Calculated properties

dissociative electron attachment to gas-phase SnH2(PH3) giving SnH(PH3)⁻ (a weakly bound complex of fragments) + H | PBE0-D3(BJ)//ωB97X-D3(BJ) (remark: not checked against measurements; a ground state's spin is unsure) | reaction threshold energy from thermochemistry at 0 K: 1.85 eV
a-GaZnO (Ga:Zn = 1:2), Ga atom (bonded to 4 O at 1.81 to 1.93 Å), quenched sample no. 1, free of defects | HSE06 on r2SCAN geometries (remark: such values missed their lab check; a learned potential made the glass) | nuclear quadrupole coupling constant C_Q of ⁷¹Ga: 22.7 MHz